{"formula": "CH₃ on Ru(101̄5) precovered with C10H14 (p-cymene) at 0.6 per nm²", "case": "1.69 nm² cell, cymene: p-cymene", "xc": "RPBE//rev-vdW-DF2", "remark": "the same calculation in rev-vdW-DF2 missed its lab check on clean surfaces; the search may have missed a lower arrangement of the layer", "adsorption energy, with more negative values meaning stronger binding [eV]": -2.00}
{"formula": "NO on (CH₃)₃CN-precovered Mo(110) (2.9 (CH₃)₃CN/nm²)", "case": "1.75 nm² cell", "xc": "optB88-vdW//rev-vdW-DF2", "remark": "the same calculation in rev-vdW-DF2 missed its lab check on clean surfaces", "adsorption energy, with more negative values meaning stronger binding [eV]": -3.77}